formula; space group; system; functional; result; measured
Al2In4PSb5; P3m1; (0001) plane strained biaxially by -1.5%; DFT (PBEsol); "elastic strain energy 4.497 meV/atom; average in-plane stress (tensile positive) -1.575 GPa"; -
GaCo2Ti; Fm-3m; +4.5% (001) biaxial strain, out-of-plane dimension fixed; r2SCAN-L; net magnetization 0.26 μB/atom; unstrained GaCo2Ti (L2_1, Fm-3m): saturation moment per atom = 0.188 μB